We ran HSE06 on r²SCAN geometries on the recoil ejection of Hf from the surface of monoclinic HfO$_{2}$(-111), initially bare, with O replaced by 2 Cl at 3.1 per nm² (Hf kicked along the outward surface normal, bonded by 5 Hf-O and 1 Hf-Cl bonds, 2.63 Å beneath the topmost atom, 1.31 nm² supercell, T = 0 K) (remark: not checked against measurements) and found that its frozen-geometry removal energy E$_{rem}$ of neutral Hf is 23.78 eV. We ran r²SCAN+rVV10 on r²SCAN geometries on the recoil ejection of O from the surface of (100) surface of TiN, initially bare, where 8.4 N per nm² are each replaced by 2 O (O atom 0.21 Å below the topmost atom, with 3 O-Ti bonds to the surface, recoil along the outward surface normal, 0.71 nm² cell, 0 K) (remark: not checked against measurements) and found that its frozen-geometry removal energy E$_{rem}$ of neutral O is 9.25 eV. We ran PBEsol on r²SCAN geometries on the recoil ejection of AlF from the surface of F-modified α-Al$_{2}$O$_{3}$(0001) (O → 2 F, 7.3 nm⁻², from the bare surface) (kick away from the surface along its normal, on AlF as a whole incl. bridging ligands, 2 Al-O, 3 Al-F and 1 F-Al anchoring bonds, Al 1.30 Å below the topmost atom, 1.37 nm² cell, 0 K) (remark: not checked against measurements) and found that its single-point removal energy of neutral AlF with no geometry optimization is 12.85 eV. We ran r²SCAN on the recoil ejection of Br from the surface of clean Cu(110) surface after addition of 11.2 Br/nm² (Br atom 2.79 Å below the topmost atom, with 4 Br-Cu bonds to the surface, recoil along the outward surface normal, 0.72 nm² cell, 0 K) (remark: this method missed its lab check on differences between elements' cohesive energies) and found that its frozen-geometry removal energy E$_{rem}$ of neutral Br is 3.37 eV. We ran r²SCAN on the recoil ejection of SiCl from the surface of chlorine-terminated silicon (100) in the 2×1 reconstruction (one Cl at each end of every dimer) (group recoil of SiCl at polar 25° from the outward normal, random open azimuth, Si of the group 1.94 Å below the topmost atom with 3 bonds to surface Si atoms, 1.18 nm² slab cell, 0 K) (remark: this method missed its lab check on differences between elements' cohesive energies) and found that its single-point removal energy of neutral SiCl with no geometry optimization is 6.23 eV. When the recoil ejection of SiF from the surface of H-terminated Si$_{0.5}$Ge$_{0.5}$(100)-(2×1), one H per dimer atom, with F replacing H at 1.6 nm⁻² (SiF pushed outward along the surface normal as a whole, 1 Si-Si and 2 Si-Ge bonds to the substrate, Si 1.55 Å under the highest atom, 1.22 nm² surface cell, 0 K) is calculated with PBEsol on r²SCAN geometries (remark: not checked against measurements), the single-point removal energy of neutral SiF with no geometry optimization is 6.00 eV.